DFT results

Task: estimate the PBEsol result for Hf3TiZr4O4 (space group P3m1).
Answer: transverse wave speed cT in a polycrystalline solid 3.234 km s⁻¹ and Debye temperature (elastic) 434.5 K